DFT results

[PBE] B2 MnPd: density of states within about 0.4 eV of the Fermi energy = 0.593 states/eV per atom, largest local magnetic moment (spin contribution) = 3.892 μB; vs lab value: MnPd (P4/mmm): ordered moment = 4.4 μB (for Mn, neutron diffraction)
[WC] Ti2Co2GeSi in P-6, No. 174: density of states within about 0.4 eV of the Fermi energy = 0.761 states/eV per atom
[r2SCAN] Nb3AsP2 in Cm, No. 8, (010) in-plane biaxial strain of +1% (remark: doubtful: the average over energy may be far from the value at the Fermi level itself, and can even change the other way): density of states within about 0.4 eV of the Fermi energy = 0.263 states/eV per atom
[PBE+D3(BJ)] TiSn2PtS8 in P2/m, -0.75% uniaxial strain along [100]: density of states within about 0.4 eV of the Fermi energy = 0.164 states/eV per atom, elastic strain energy = 0.512 meV per atom, axial stress under uniaxial loading (tensile positive) = -0.938 GPa
[PBEsol] TaTi2C2Si in P3m1, No. 156 (remark: doubtful: the average over energy may be far from the value at the Fermi level itself, and can even change the other way): density of states within about 0.4 eV of the Fermi energy = 0.327 states/eV per atom
[MS2] Sn (tin) in Pm-3m, No. 221, initialized in Pm-3m symmetry (remark: doubtful): density of states within about 0.4 eV of the Fermi energy = 0.593 states/eV per atom
[rev-vdW-DF2] Pt4S3Se5 in P3m1, +1.5% shear strain between [0001] and [1-100]: density of states within about 0.4 eV of the Fermi energy = 0.219 states/eV per atom, elastic strain energy = 0.468 meV per atom, shear stress component = 0.503 GPa
[PBE] Ta2C in Fd-3m: density of states within about 0.4 eV of the Fermi energy = 0.656 states/eV per atom
[r2SCAN+rVV10] Ti4SSeTe6 in Pm: density of states within about 0.4 eV of the Fermi energy = 0.436 states/eV per atom
[PBEsol] V3CrO8 in Cmmm, +1.5% biaxial strain in the (001) plane: density of states within about 0.4 eV of the Fermi energy = 0.467 states/eV per atom, spin polarization ratio near the Fermi energy = 57.76 %, largest local magnetic moment (spin contribution) = 1.996 μB, elastic strain energy = 5.354 meV per atom, average in-plane stress (tensile positive) = 5.864 GPa
[r2SCAN] Ruddlesden–Popper Sr2FeO3F (remark: doubtful): density of states within about 0.4 eV of the Fermi energy = 0.121 states/eV per atom, spin polarization ratio near the Fermi energy = -45.75 %
[PBEsol] HfNb2CN2 in C2, No. 5: density of states within about 0.4 eV of the Fermi energy = 0.322 states/eV per atom, energy difference ΔE with respect to the Immm ordered configuration = -21.34 meV per atom
[LAK] RuCo4Si10 in R-3m, No. 166, +3% strain applied along the [0001] axis: density of states within about 0.4 eV of the Fermi energy = 0.326 states/eV per atom
[PBE] HfNi6Ge3Si3 in P-6m2, No. 187, -2.25% equibiaxial strain in (0001), other strain components zero: density of states within about 0.4 eV of the Fermi energy = 0.559 states/eV per atom
[rev-vdW-DF2] Sn2Si4C5Ge in Cm, No. 8, +6.75% shear, axes [010] and [100]: density of states within about 0.4 eV of the Fermi energy = 0.106 states/eV per atom, elastic strain energy = 17.14 meV per atom, shear stress component = 5.818 GPa
[SCAN] Sr3Nb2SnO9 in P4/mmm, No. 123: density of states within about 0.4 eV of the Fermi energy = 0.169 states/eV per atom
[RPBE] Zr2Ti2Hf3Si5 in C2: density of states within about 0.4 eV of the Fermi energy = 0.699 states/eV per atom
[PBEsol] FeTeS in P2_1/c, No. 14, -1% strain applied along the [010] axis (remark: doubtful): density of states within about 0.4 eV of the Fermi energy = 0.517 states/eV per atom
[TPSS] HfZrTiN3 in C2/m, No. 12: density of states within about 0.4 eV of the Fermi energy = 0.317 states/eV per atom
[r2SCAN] KEuPd5Cu5 in Cmm2, No. 35 (remark: doubtful): density of states within about 0.4 eV of the Fermi energy = 0.624 states/eV per atom, spin polarization ratio near the Fermi energy = 53.36 %
[PBE+D3(BJ)] Re4S4SeTe3 in Pm, No. 6: density of states within about 0.4 eV of the Fermi energy = 0.311 states/eV per atom
[PBE+D3(BJ)] VSn3S8 in P2/m, No. 10: density of states within about 0.4 eV of the Fermi energy = 0.321 states/eV per atom, spin polarization ratio near the Fermi energy = 48.50 %, largest local magnetic moment (spin contribution) = 0.747 μB
[SCAN] Ti4CoAl7 in Imm2, No. 44, -4.5% equibiaxial strain in (001), other strain components zero: density of states within about 0.4 eV of the Fermi energy = 0.505 states/eV per atom
[LDA] VNbO4 in Pmma, +3% uniaxial strain along [010]: density of states within about 0.4 eV of the Fermi energy = 0.454 states/eV per atom, spin polarization ratio near the Fermi energy = 41.17 %, largest local magnetic moment (spin contribution) = 1.388 μB
[PBE] TiTa2MoAl8 in Imm2, No. 44: density of states within about 0.4 eV of the Fermi energy = 0.514 states/eV per atom
[PBEsol] Ag3NO4 in P-43n, No. 218 (remark: doubtful): density of states within about 0.4 eV of the Fermi energy = 0.063 states/eV per atom
[PBEsol] PdAu5Al6 in C2/m, No. 12: density of states within about 0.4 eV of the Fermi energy = 0.253 states/eV per atom
[r2SCAN] TiNb2TaO8 in Pm, +1.6% biaxial strain in the (010) plane, other dimensions held: density of states within about 0.4 eV of the Fermi energy = 0.475 states/eV per atom, elastic strain energy = 8.024 meV per atom, average in-plane stress (tensile positive) = 7.211 GPa
[LDA] Si2CGe in Cm, +2% uniaxial strain along [100]: density of states within about 0.4 eV of the Fermi energy = 0.189 states/eV per atom
[PBE+D3(BJ)] WMo2VTe8 in Pm, No. 6, (001) in-plane biaxial strain of -1.2%: density of states within about 0.4 eV of the Fermi energy = 0.363 states/eV per atom, elastic strain energy = 3.475 meV per atom, average in-plane stress (tensile positive) = -1.990 GPa
[rev-vdW-DF2] TaW2MoTe8 in Pmm2, No. 25: density of states within about 0.4 eV of the Fermi energy = 0.415 states/eV per atom
[optB88-vdW] Hf2Zr3Ti3Si8 in Pmm2, No. 25, at p = 9 GPa (remark: doubtful: the cell's symmetry or starting geometry may have kept it from a lower structure): density of states within about 0.4 eV of the Fermi energy = 0.510 states/eV per atom